DFT results

Formula  Symmetry  Case  Method  Result
P4RuSi4  P1  Se incorporated on the P sublattice, position 1a, x/a = 0.34, y/b = 0.23, z/c = 0.76  r2SCAN with HSE06 band edges  emission bandwidth at 300 K for hole capture by a center of charge -1 0.42 eV
Sr2CuO2I2  I4/mmm  -  HSE06  theoretical monolayer bandgap Eg 2.30 eV